Simulation summary

harmonic transition-state theory on rev-vdW-DF2 predicts that the reaction Ru(dmbd)(CO)3* → Ru(CH3C(CH2)C(CH2)CH2)(CO)3* + H* on Al-terminated RuAl(100) precovered with 1.9 CH3CH(CH2)CH3 per nm² (1.61 nm² cell, dmbd: 2,3-dimethylbutadiene) (remark: this method missed its lab check on clean surfaces' barriers; any barrier to entering the layer is left out; DFT didn't follow the whole path; may be too fast, as any rise to the separated fragments isn't counted) has a log10(reaction probability per collision from the gas) at 300 °C, site blocking by the layer ignored of -5.1.

harmonic transition-state theory on r²SCAN+rVV10//rev-vdW-DF2 predicts that the reaction Rh(cod)(Cp)* → Rh(cyclo[CH2CH2CHCHCH2CHCHCH])(Cp)* + H* on Rh(211) precovered with 7.9 NH per nm² (1.78 nm² cell, cod: 1,5-cyclooctadiene) (remark: the same calculation in rev-vdW-DF2 missed its lab check on clean surfaces' barriers; any barrier to entering the layer is left out; the slab's lower magnetic state isn't used; may be too fast, as any rise to the separated fragments isn't counted) has a log10(reaction probability per collision from the gas) at 300 °C, site blocking by the layer ignored of -4.0.